Computed values

formula & space group & method & remark & energy of mixing from InScAl2O6 and GaScAl2O6 in the P21/c structure [meV/atom] \\
\hline
triclinic ordered In$_{0.5}$Ga$_{0.5}$Al$_2$ScO$_6$ & #2 & RPBE & doubtful: it includes the strain energy of another functional's geometry & 7.713 \\